DFT results

amorphous SiO₂ with 4.1 OH/nm², reaction [C4H11O2Si]* + Mo(CO)6 → [C4H11O2Si]Mo(CO)5* + CO at a full inhibitor layer of butyltrihydroxysilane (bound by Si(nBu)(OH)3 + H* → SiC4H11O2* + H2O; 2.8 per nm²), 1.45 nm² supercell, gas pressure 10 Pa
functional: transition-state theory on optB88-vdW//r2SCAN+rVV10
remark: not checked against measurements; an unconfirmed saddle; one patch of a glass that a learned potential made; the separated products may be too high; the slab has a lower form; with estimated vibrations
base-10 logarithm of the per-site net rate in s⁻¹ at 150 °C, assuming no competing reactions: -6.2
base-10 logarithm of the per-site net rate in s⁻¹ at 250 °C, assuming no competing reactions: -5.1
base-10 logarithm of the per-site net rate in s⁻¹ at 350 °C, assuming no competing reactions: -4.3